Calculated properties

A (100) thin film of Au2Ag3 (thickness ~10 Å, Cd replacing the outermost Ag atoms) was studied in DFT (r2SCAN), where its work function equals 4.38 eV.
MgIr2In(110) surface (space group Fm-3m) (11.1 Å thick) was studied in r2SCAN+SOC, where its work function equals 4.58 eV.
Within DFT (PBEsol), a (010) thin film of TiV6Mo5 (around 13 Å thick, {110} surface in the parent cubic setting) is found to have a work function of 4.77 eV.
Within hybrid DFT (HSE06), a (110) thin film of WIr2Ga (approximately 10 Å thick) is found to have a work function of 4.73 eV.
MgSc2Hf(10-10) surface (space group R-3m) (9.2 Å thick) was studied in DFT-LDA, where its work function equals 2.90 eV.
Ti2Nb5Mo(100) surface (space group I4/mmm) (9.1 Å thick) was studied in DFT (PBEsol), where its work function equals 4.60 eV.
Ni5Ga2Si(100) surface (space group I4/mmm) (3.6 Å thick) was studied in r2SCAN+rVV10, where its work function equals 4.71 eV.
The (001) surface of Ba2SnBi2 (space group Immm) (10.2 Å film) was studied in DFT (r2SCAN), where its work function equals 1.39 eV.
The (010) surface of Rh6Zn5B (space group Immm) (8.9 Å film) was studied in r2SCAN+SOC, where its work function equals 4.32 eV.
Ta5Mo4(110) surface (space group I4/mmm) (13.6 Å thick) was studied in DFT (PBEsol), where its work function equals 4.76 eV.
Ti3Al7(110) surface (space group C2/m) (11.2 Å thick) was studied in hybrid DFT (HSE06), where its work function equals 3.98 eV.
Within DFT (PBEsol), a (100) film of SrCa2Zn2 (about 9 Å thick (on the ordered crystal's own axes)) is found to have a work function of 2.86 eV.
La3Cu(110) surface (space group P4/mmm) (10.3 Å thick) was studied in hybrid DFT (HSE06), where its work function equals 2.74 eV.
Within DFT (PBEsol), a (110) thin film of Hf2Au3Cu (thickness ~7 Å, Pd replacing the outermost Au atoms) is found to have a work function of 4.27 eV.
Within HSE12, NbW2Mo(110) surface (space group F-43m) (9.0 Å thick) is found to have a work function of 4.71 eV.
LiCu2Si(110) surface (space group Fm-3m) (8.0 Å thick) was studied in DFT (PBEsol), where its work function equals 4.06 eV.
Within DFT (r2SCAN), LaNi2In(11-20) surface (space group R-3m) (6.6 Å thick) is found to have a work function of 3.55 eV.
Sc4Rh2CuZn(10-10) surface (space group R-3m) (5.3 Å thick) was studied in SG4, where its work function equals 3.32 eV.
Pt2Cu5Ge(100) surface (space group Pbam) (5.2 Å thick) was studied in HSEsol, where its work function equals 4.64 eV.
Mo2AlC(11-20) surface (space group R3m) (6.0 Å thick) was studied in DFT (PBEsol), where its work function equals 4.00 eV.
Within DFT (r2SCAN), Ce2Si7(110) surface (space group Cmmm) (5.7 Å thick) is found to have a work function of 3.89 eV.
Within hybrid DFT (HSE06), a (10-10) thin film of Ca3PtAl3Sn2 (approximately 12 Å thick, indexed in the ordered unit cell, with Li on the outermost Ca sites) is found to have a work function of 4.29 eV.
Within DFT (r2SCAN), the (10-10) surface of Ag2V3S6Te (space group P-62m) (14.1 Å film) is found to have a work function of 4.75 eV.
SrLaGa2(010) surface (space group P2_1/m) (6.5 Å thick) was studied in hybrid DFT (HSE06), where its work function equals 2.92 eV.
The (0001) surface of Pt2Cu (space group R-3m) (13.2 Å film) was studied in BEEF-vdW, where its work function equals 5.87 eV.
The (11-20) surface of Ru2Ni2Cu3 (space group R3m) (5.1 Å film) was studied in hybrid DFT (HSE06) (remark: doubtful: the cells may be in different spin or electronic states, so their differences needn't come from the stated change), where its work function equals 4.33 eV.
Within DFT (PBEsol), the (010) surface of Pt5Ni (space group Cmmm) (5.8 Å film) is found to have a work function of 5.73 eV.
Within hybrid DFT (HSE06), the (11-20) surface of Ta4GaAlC2 (space group P-6m2) (6.2 Å film) is found to have a work function of 3.78 eV.
Within hybrid DFT (HSE06), LiRuO3(001) surface (space group P2_1/m) (14.2 Å thick) is found to have a work function of 6.36 eV.
Ti2RuCoSi2(010) surface (space group Pmn2_1) (12.2 Å thick) was studied in DFT (r2SCAN), where its work function equals 4.82 eV.
Within DFT (PBEsol), Ca2O2Cl3(010) surface (space group C2/m) (6.0 Å thick) is found to have a work function of 5.90 eV.
Within DFT (PBEsol), MnRhNiGa(110) surface (space group F-43m) (8.3 Å thick) is found to have a work function of 4.77 eV.